Simulation summary

[r²SCAN] intermetallic TaVNi₈ (Pmmm): theoretical density = 10.21 g/cc, mean NN distance = 2.459 Å, unit cell dimension a = 2.568 Å, lattice constant b = 3.503 Å, c lattice constant = 12.68 Å, mean bond length between the Ta site and its 12 nearest neighbours = 2.605 Å
[GGA-PBEsol] Ge2SSeTe2 (P2): theoretical density = 4.846 g/cc, mean NN distance = 2.412 Å, unit cell dimension a = 5.715 Å, lattice constant b = 6.127 Å, c lattice constant = 10.01 Å, β (conventional cell) = 90.08 °
[HSE] Mg3ZnAl2P2N8 (P1): theoretical density = 3.578 g/cc, mean NN distance = 1.769 Å, unit cell dimension a = 5.028 Å, lattice constant b = 5.576 Å, c lattice constant = 6.063 Å, mean bond length between the Al site and its 4 nearest neighbours = 1.902 Å
[GGA-PBEsol] CrRh6Au (P4/mmm): theoretical density = 13.18 g/cc, mean NN distance = 2.622 Å, unit cell dimension a = 3.783 Å, c lattice constant = 7.624 Å, mean bond length between the Au site and its 12 nearest neighbours = 2.737 Å
[GGA-PBEsol] iron manganese sulfide (FeMnS₃) (P2₁/m): theoretical density = 4.849 g/cc, mean NN distance = 2.232 Å, unit cell dimension a = 5.688 Å, lattice constant b = 3.233 Å, c lattice constant = 7.870 Å, β (conventional cell) = 101.7 °
[rVV10] MoHf₄S₈Te₂ (P3m1): theoretical density = 6.250 g/cc, mean NN distance = 2.588 Å, unit cell dimension a = 3.653 Å, c lattice constant = 30.38 Å, mean bond length between the Mo site and its 3 nearest neighbours = 2.465 Å
[GGA-PBEsol] Ba4SiF4 (C2/m): theoretical density = 4.317 g/cc, mean NN distance = 2.690 Å, unit cell dimension a = 14.76 Å, lattice constant b = 3.995 Å, c lattice constant = 9.964 Å, β (conventional cell) = 121.1 °
[r²SCAN] PtAlO4 (P-421m): theoretical density = 8.019 g/cc, mean NN distance = 1.895 Å
[r²SCAN] intermetallic Pt₄Au₃ (R3): theoretical density = 20.03 g/cc, mean NN distance = 2.768 Å, unit cell dimension a = 7.519 Å, c lattice constant = 6.965 Å, mean bond length between the Au site and its 12 nearest neighbours = 2.852 Å
[r²SCAN] AlBNSb (P3m1): theoretical density = 4.793 g/cc, mean NN distance = 1.986 Å, unit cell dimension a = 3.248 Å, c lattice constant = 19.75 Å, average distance from the Sb site to its first coordination shell = 2.517 Å
[r²SCAN] In₂Sc₂Se₃Te₃ (Pm), at 4 gigapascals: theoretical density = 6.338 g/cc, mean NN distance = 2.772 Å, mean bond length between the In site and its 6 nearest neighbours = 3.121 Å
[HSE] HgCd3S2Se2 (R3m): theoretical density = 5.765 g/cc, mean NN distance = 2.593 Å, unit cell dimension a = 4.259 Å, c lattice constant = 41.80 Å, average distance from the Hg site to its first coordination shell = 2.562 Å
[r2SCAN+rVV10] Bi₆Sn₃Te₁₁Se (Cm): theoretical density = 7.245 g/cc, mean NN distance = 3.062 Å, unit cell dimension a = 7.625 Å, lattice constant b = 13.21 Å, c lattice constant = 14.31 Å, β (conventional cell) = 100.2 °
[rVV10] C₂H₄Se₂ (Pna2₁): theoretical density = 2.582 g/cc, mean NN distance = 1.342 Å, unit cell dimension a = 12.79 Å, lattice constant b = 4.037 Å, c lattice constant = 9.269 Å, average distance from the Se site to its first coordination shell = 1.661 Å
[r²SCAN] WCo3 (R-3m): theoretical density = 13.18 g/cc, mean NN distance = 2.480 Å, unit cell dimension a = 5.051 Å, c lattice constant = 18.50 Å, mean bond length between the W site and its 12 nearest neighbours = 2.532 Å
[r²SCAN] indium tin selenide (In₂SnSe) (Amm2): theoretical density = 5.253 g/cc, mean NN distance = 2.757 Å, unit cell dimension a = 8.945 Å, lattice constant b = 8.952 Å, c lattice constant = 13.49 Å